Calculated properties

PET-OMat-S (machine-learned potential) gives a neutral N vacancy (next to 2 In and 4 Sc) in Sc4InN5 (C2/m) (30-atom cell, from the pure elements) a formation energy E_f of 2.31 eV.

GGA-PBEsol predicts that a neutral Te-on-Sb antisite (site 2 of 2) in a sheet of GeSb2Te4 (28-atom cell, from the pure elements) (remark: doubtful: it includes the strain energy of another functional's geometry) has a formation energy E_f of 0.84 eV.

GGA-PBEsol gives a neutral Se vacancy in Cd3S2Se (P3m1) (24-atom cell, from the pure elements) a formation energy E_f of 2.65 eV.

r2SCAN+D4 predicts that the neutral copper interstitial in ZB indium phosphide (32-atom simulation cell, P-rich chemical potentials) (remark: doubtful: it includes the strain energy of another functional's geometry) has a formation energy E_f of 2.03 eV.

GGA-PBEsol gives a neutral Y vacancy in rock-salt YAs (Fm-3m) (32-atom cell, Y-rich) a formation energy E_f of 6.37 eV.

r2SCAN meta-GGA predicts that the neutral hydrogen interstitial in D023 TlPd3 (32-atom simulation cell, Pd-rich chemical potentials) has a formation energy E_f of -0.35 eV.

RPBE gives a neutral zirconium-on-vanadium antisite defect in VZrF6 (I4/mmm) (32-atom supercell, elemental reference states) (remark: doubtful: it includes the strain energy of another functional's geometry) a formation energy E_f of 0.65 eV.

rev-vdW-DF2 gives the neutral lithium interstitial in tungsten disulfide (P63/mmc) (24-atom simulation cell, W-rich chemical potentials) (remark: doubtful: it includes the strain energy of another functional's geometry) a formation energy E_f of -0.07 eV.

PET-OMat-S (machine-learned potential) gives a neutral tellurium-on-zinc antisite defect in Zn4Te3S (P-43m) (32-atom supercell, elemental reference states) a formation energy E_f of 2.57 eV.

DFT-LDA gives the neutral hydrogen interstitial in rock-salt lead selenide (Fm-3m) (32-atom simulation cell, Se-rich chemical potentials) (remark: doubtful: it includes the strain energy of another functional's geometry) a formation energy E_f of 0.95 eV.

r2SCAN meta-GGA gives a neutral vacant selenium site in lanthanum oxyselenide (P-3m1) (30-atom supercell, elemental reference states) (remark: doubtful: it includes the strain energy of another functional's geometry) a formation energy E_f of 4.96 eV.

GGA-PBEsol predicts that the neutral hydrogen interstitial in ZrHf3O8 (Pmm2) (24-atom supercell, elemental reference states) has a formation energy E_f of 2.72 eV.

PBE+D3 gives the neutral hydrogen interstitial in wurtzite gallium phosphide (P63mc) (36-atom simulation cell, Ga-rich chemical potentials) (remark: doubtful: it includes the strain energy of another functional's geometry) a formation energy E_f of 1.89 eV.

MACE-MPA-0+D3(BJ) (machine-learned potential) predicts that a neutral vacant phosphorus site (site 3 of 5) in Ga6P5As (P3m1) (36-atom supercell, elemental reference states) has a formation energy E_f of 2.80 eV.

MS2 predicts that a neutral magnesium-on-cadmium antisite defect in CdMgSe2 (I-42d) (32-atom supercell, elemental reference states) (remark: doubtful: it includes the strain energy of another functional's geometry) has a formation energy E_f of -1.58 eV.

PBE+D3(BJ) gives the neutral oxygen interstitial in W2SSe3 (P3m1) (24-atom supercell, elemental reference states) a formation energy E_f of 0.12 eV.

GGA-PBEsol predicts that a neutral vacant titanium site in TiHfC2 (R-3m) (28-atom supercell, elemental reference states) has a formation energy E_f of 9.32 eV.

GGA-PBE gives a neutral platinum-on-selenium antisite defect in PtSeTe (P3m1) (27-atom supercell, elemental reference states) (remark: doubtful: it includes the strain energy of another functional's geometry) a formation energy E_f of 0.55 eV.

GGA-PBEsol gives a neutral vacant sulfur site in Mg4S2SeTe (Cmmm) (32-atom supercell, elemental reference states) a formation energy E_f of 4.11 eV.

r2SCAN meta-GGA predicts that a neutral vacant germanium site in Heusler Pd2LiGe (32-atom supercell, elemental reference states) (remark: doubtful) has a formation energy E_f of 1.96 eV.

GGA-PBEsol predicts that a neutral vacant tin site (site 1 of 2) in SnGe2 (P3m1) (24-atom simulation cell, Sn-rich chemical potentials) has a formation energy E_f of 2.35 eV.

PBE+D3(BJ) gives a neutral Ga-on-Se antisite (site 1 of 2) in γ-GaSe (R3m) (28-atom cell, Ga-rich) a formation energy E_f of 1.95 eV.

r2SCAN meta-GGA predicts that a neutral vacant germanium site (site 2 of 2) in AuK3Ge4 (Pmmn) (32-atom supercell, elemental reference states) (remark: doubtful) has a formation energy E_f of 1.54 eV.

MACE-MPA-0 (machine-learned potential) predicts that a neutral native silicon interstitial in Ni7IrGe2Si6 (Pm) (32-atom supercell, elemental reference states) has a formation energy E_f of 2.54 eV.

GGA-PBE gives a neutral vacant gallium site (site 4 of 4) in Al3Ga4As7 (Cm) (42-atom supercell, elemental reference states) (remark: doubtful: it includes the strain energy of another functional's geometry) a formation energy E_f of 3.19 eV.

GGA-PBE gives a neutral vacant tellurium site (site 3 of 5) in HgCd3MgTe5 (Imm2) (30-atom supercell, elemental reference states) a formation energy E_f of 2.79 eV.

PET-OMat-S (machine-learned potential) predicts that a neutral vacant phosphorus site in Ga3P2Sb (I-4m2) (30-atom supercell, elemental reference states) has a formation energy E_f of 2.91 eV.

GGA-PBEsol gives a neutral Al interstitial in Ga2AlN3 (Cm) (36-atom cell, from the pure elements) a formation energy E_f of 7.20 eV.

MACE-MPA-0 (machine-learned potential) gives a neutral native selenium interstitial in ZnMgSe2 (R-3m) (28-atom supercell, elemental reference states) a formation energy E_f of 1.92 eV.

PET-OMAD-S (machine-learned potential) predicts that a neutral In-on-As antisite (next to 1 Ga and 3 In) in InGa2As2Sb (P3m1) (24-atom cell, from the pure elements) has a formation energy E_f of 1.96 eV.

RPBE gives a neutral vacant fluorine site (site 2 of 2) in trirutile-type lithium hexafluorotitanate (36-atom supercell, elemental reference states) (remark: doubtful: it includes the strain energy of another functional's geometry) a formation energy E_f of 4.61 eV.

SevenNet-0 (machine-learned potential) predicts that a neutral vacant iron site in PdCo3Fe4 (Im-3m) (32-atom supercell, elemental reference states) has a formation energy E_f of 1.20 eV.